First-principles data

Formula  Case  Theory  Remark  Isotropic component of the ¹H hyperfine tensor [MHz]  Axial component b of the ¹H hyperfine tensor (with A∥ = a + 2b) [MHz]  net spin within the atom's Voronoi cell [electrons]
bixbyite indium(III) oxide  pair made of N substituting for O and a H interstitial, charge +1, spin 1/2, about C1 symmetry, nucleus: H with 1 O at 0.98 Å, part of the defect, 3.83 Å from the atom with the most spin  DD-PBE0 on HSE06 geometries  this charge is never the stable one  -0.53  1.11  0.000